Simulation summary

PBEsol+D3(BJ) predicts that cadmium at the gallium position (site 7 of 7) in Ga7P2As3Sb2 in P1, no. 1 (1/14 substitution) (remark: doubtful) has a total magnetization of the cell of 0.158 μ_B and a maximum atom-resolved spin moment of 0.024 μ_B.